With MACE-MPA-0 (machine-learned potential), we obtain for LaScO2Se (space group Cmcm) (+3.6% uniaxial strain along [100]) a mean atomic volume of 18.6 Å3/atom.

Calculations on GeSiC (space group Ima2) with r²SCAN+D3(BJ) yield a mean atomic volume of 13.4 Å3/atom.

With DFT-LDA, we obtain for SrAlBi₂ (space group P4/mmm) a mean atomic volume of 27.6 Å3/atom.

Calculations on VCd₃ (space group Pm-3m) with MACE-MPA-0 (machine-learned potential) (remark: not the ground state) yield a mean atomic volume of 19.8 Å3/atom.

Calculations on Zr₇In (space group Cmmm) (pressure: 3 GPa) with DFT (PBEsol) yield a mean atomic volume of 21.4 Å3/atom.

With PET-MAD-S 1.6+D3(BJ) (machine-learned potential), we obtain for C₁₂H₁₂N₂S₂ (space group P-1) a mean atomic volume of 10.4 Å3/atom.

Calculations on Pb₄SbAsBr₂ (space group I-4m2) with DFT-LDA yield a mean atomic volume of 30.6 Å3/atom.

Calculations on Hf2Au2Al3Ga (space group Fmmm) with DFT (PBEsol) yield a mean atomic volume of 16.8 Å3/atom.